Task: estimate the HSE06 result for a defect pair of substitutional Sc on the Si site and substitutional Mg on the Si site in 4H-silicon carbide (4H polytype, charge 0, spin 3/2, on the hexagonal site of Si and the quasi-cubic site of Si, about Cs symmetry, nucleus: Sc with 4 C at 2.10 to 2.15 Å, part of the defect, 2.1 Å from the atom with the most spin) (remark: transition-metal guests' couplings missed their lab check; the ground state is unsure).
Answer: isotropic component of the ⁴⁵Sc hyperfine interaction 11.5 MHz and (A∥ − a_iso)/2 for the ⁴⁵Sc nucleus 7.66 MHz

Q: What does optB88-vdW//rev-vdW-DF2 give for H2 adsorbed on Ru(0001) precovered with 2.5 (MeCp) per nm² (1.59 nm² cell) (remark: the same calculation in rev-vdW-DF2 missed its lab check on clean surfaces; an adsorbed state may be short-lived; it may split as it lands; the clean surface's cell may differ in width)?
A: The ΔE_ads relative to the clean surface (positive = weaker adsorption) is 0.17 eV.

Q: What does r2SCAN give for Au on Si's site near the interface of pseudomorphic Si0.75Ge0.25 on Si(001) (2.1 Å into the Si0.75Ge0.25 from interface 1, at a site bonded to 4 Si) (remark: one site in one model)?
A: The ε(0/-1) − E_VBM, Si0.75Ge0.25 is 0.22 eV.

Q: What does rev-vdW-DF2//r2SCAN+rVV10 give for AsH3 on bare C-type (bixbyite) In2O3(111) (not dissociated, surface concentration 0.56E14 cm-2) (remark: not checked against measurements; at best metastable, as a reacted form is lower in r2SCAN+rVV10)?
A: The adsorption energy, negative when adsorption is favourable is -0.48 eV.

Q: What does RPBE give for O2 adsorbed on bare TaC(100) (coverage 0.78 per nm², reacted: split into 2 × O (on Ta), 1 O-O bond opened) (remark: the same calculation in r2SCAN+rVV10 missed its lab check; other products may be lower)?
A: The energy change on reactive adsorption of the gas-phase molecule (negative if exothermic) is -5.63 eV.

Task: estimate the RPBE//rev-vdW-DF2 result for Zr(C2H5)I3* + H* → ZrI3* + C2H6* on Al-terminated D0₂₃-ZrAl3(110).
Answer: activation energy Ea (reference: reactants adsorbed separately) 0.58 eV

Q: What does RPBE on r2SCAN geometries give for Re interstitial migration in titanium disilicide in Cmcm, orthorhombic (axes a < c < b) (remark: not checked against measurements)?
A: The migration energy along [100] is 2.97 eV, the activation energy for migration within the (010) plane is 3.00 eV, the upper-bound activation energy for migration in three dimensions is 3.92 eV and the solution energy at the highest saddle point, relative to bulk Re is 5.41 eV.

Q: What does r2SCAN give for an O atom (neighbours Zn at 1.99 Å (which has 4 O), Zn at 2.01 Å (4 O), In at 2.13 Å (6 O), In at 2.24 Å (5 O); 3.48 Å from the defect) at an O vacancy with one H 2.1 Å away (charge 0; as H on metal; the missing O was bonded to 2 In, 1 Ga and 1 Zn; the metals nearest to the vacant site are In at 1.7 Å, In at 1.8 Å, Ga at 2.5 Å, Zn at 2.6 Å and Zn at 3.2 Å) in amorphous InGaZnO_x (In/Ga/Zn molar ratio 2/1/3) (remark: a learned potential made the glass; this form is never the stable one in HSE06)?
A: The spin-up minus spin-down s-electron count in the atomic PAW sphere is 0.003 electrons and the p-orbital spin population in the atom's PAW sphere is 0.049 electrons.

Task: estimate the r2SCAN+rVV10 result for the band of the skeletal bend at CH bonded to two C and Ir (the 2nd highest in wavenumber of 3 such; 2 modes per cell) at the reacting site before the step C5H5* + H* → CpH (earlier: CpH dissociates at a bond to H) on bare Ir(111) (1.0 nm² cell) (remark: such values missed their lab check in r2SCAN+rVV10).
Answer: lowest harmonic frequency in the band 604 cm^-1 and harmonic wavenumber of the highest mode in the band 638 cm^-1

Task: estimate the PBE0-D3(BJ)//ωB97X-D3(BJ) result for the gas-phase dissociative ionization e⁻ + MnCp(CO)(N2) → MnCp(CO)⁺ + N2 + 2 e⁻ (remark: not checked against measurements; a ground state's spin is unsure).
Answer: thermodynamic threshold (T = 0 K) 6.43 eV

Q: What does PBEsol give for ZrO2:Lu (Pca2₁, 6.25% cation-site substitution, 1.56% of O sites vacant for charge balance) (film orientation (001), biaxial strain -2%, one Zr30Lu2O63 SQS, switching path: uniform, via Pbcm, oxygen through the cation planes) (remark: not checked against measurements)?
A: The ferroelectric switching barrier is 122.9 meV per formula unit, the total energy change on polarization reversal with the dopant configuration frozen is 1.6 meV per formula unit and the Psp (half the switching charge along c) is 65.5 μC cm⁻².

Q: What does rev-vdW-DF2//r2SCAN+rVV10 give for the removal of one surface atom as GaF3(g) on GaN(10-10), with one F on each top Ga and one H on each top N, after replacing 3.0 N per nm² by 3 F each (0.99 nm² cell) (remark: not checked against measurements; a rebuilt layer, which a real surface needn't reach; an upper bound)?
A: The minimum removal energy over the sites sampled, any ligands coming from the surface is 2.32 eV.